First-principles data

1. the reaction Ru(cod)(CO)3* → Ru(cod)(CO)2* + CO* on Ru(0001), cod: 1,5-cyclooctadiene: RPBE//rev-vdW-DF2 (remark: the saddle is mainly another motion than the bond's breaking; the top lies below the separated reactants or products) Ea,app (from the gas-phase reactant) -1.45 eV